When a single Co adatom on Mg-substituted Ru(0001) (Mg in 1/4 of the top layer) is calculated with transition-state theory on r²SCAN+rVV10 with PBEsol's prefactor (remark: not checked against measurements; the slab's magnetism may be an artefact; the added element's arrangement is assumed), the rate constant k_hop(25 °C) per path, easiest direction is 2e-05 s⁻¹, the rate constant k_hop(100 °C) per path, easiest direction is 0.065 s⁻¹, the rate constant k_hop(250 °C) per path, easiest direction is 640 s⁻¹ and the rate constant k_hop(400 °C) per path, easiest direction is 100000 s⁻¹.